Calculated properties

| Compound | Space group | System | Functional | Remark | Result |
|---|---|---|---|---|---|
| ordered Hg0.8Zn0.2Se0.8Te0.2 | Imm2, No. 44 | (001) in-plane biaxial strain of +1% | GAM | - | energy relative to the unstrained cell 0.601 meV/atom; mean in-plane stress, positive in tension 0.368 GPa |
| B20 cobalt monogermanide | - | (001) in-plane biaxial strain of -2.4% | vdW-DF2 | - | energy relative to the unstrained cell 4.536 meV/atom; mean in-plane stress, positive in tension -2.265 GPa |
| body-centered tetragonal indium | - | uniaxial strain ε = +1% along [001] | PBEsol+D3 | doubtful: the k-mesh, or the interpolation on it, may be too coarse | energy relative to the unstrained cell 0.104 meV/atom; uniaxial stress, positive in tension 0.556 GPa |
| B1 C1 Fe1 Hf1 | P4/nmm, No. 129 | (001) in-plane biaxial strain of +3% | GGA-PBEsol | not the ground state | energy relative to the unstrained cell 28.93 meV/atom; mean in-plane stress, positive in tension 13.91 GPa |
| B19 TiAu | Pmma, No. 51 | uniaxial strain ε = +0.75% along [010] | PET-OMat-S (machine-learned potential) | - | energy relative to the unstrained cell 0.160 meV/atom; uniaxial stress, positive in tension 0.421 GPa |
| Ag1 Al1 Ge1 S4 | I-4, No. 82 | +2% [001] uniaxial strain, lateral dimensions fixed | PET-OMAD-S+D3(BJ) (machine-learned potential) | - | energy relative to the unstrained cell 1.768 meV/atom; uniaxial stress, positive in tension 1.347 GPa |
| Ge1 Ta1 V1 | Imma, No. 74 | -2.4% [100] uniaxial strain, lateral dimensions fixed | PET-OMat-S (machine-learned potential) | - | energy relative to the unstrained cell 7.496 meV/atom; uniaxial stress, positive in tension -6.582 GPa |
| Se5 Ti1 | Cmcm, No. 63 | (010)-plane biaxial strain: +2.4%, cell clamped out of plane | r²SCAN+D3(BJ) | - | energy relative to the unstrained cell 10.92 meV/atom; mean in-plane stress, positive in tension 2.998 GPa |
| Cu2ZnSnS4 | I-4 | +2.4% biaxial strain in the (110) plane | BEEF-vdW | - | energy relative to the unstrained cell 8.372 meV/atom; mean in-plane stress, positive in tension 2.703 GPa |
| MgBeSi2As4 | I-4 | -3% biaxial strain in the (001) plane, other dimensions held | MACE-MPA-0 (machine-learned potential) | - | energy relative to the unstrained cell 19.98 meV/atom; mean in-plane stress, positive in tension -5.137 GPa |
| magnesium orthosilicate | P-3m1, No. 164 | -2.25% [1-100] uniaxial strain, lateral dimensions fixed | rigid-ion Morse (force field) | - | energy relative to the unstrained cell 2.877 meV/atom; uniaxial stress, positive in tension -3.969 GPa |
| In1 N1 Zr3 | Pm-3m, No. 221 | uniaxial strain ε = -2% along [001] | BEEF-vdW | doubtful | energy relative to the unstrained cell -1.675 meV/atom |
| Si | Ia-3 | -3% uniaxial strain along [110] | HSE | - | energy relative to the unstrained cell 9.345 meV/atom; uniaxial stress, positive in tension -5.586 GPa |
| Cd1 Cu2 Ge1 Te4 | I-42m, No. 121 | (001) in-plane biaxial strain of +1.2% | DFT-LDA | - | energy relative to the unstrained cell 1.484 meV/atom; mean in-plane stress, positive in tension 0.742 GPa |
| UIr | P21/c | +1.5% uniaxial strain along [010] | CHGNet 0.3.0 (machine-learned potential) | - | energy relative to the unstrained cell 0.468 meV/atom; uniaxial stress, positive in tension 0.489 GPa |
| ordered In0.75Al0.25As0.5Sb0.5 | P-4m2, No. 115 | uniaxial strain ε = +3.6% along [100] | BEEF-vdW | - | energy relative to the unstrained cell 7.107 meV/atom; uniaxial stress, positive in tension 2.016 GPa |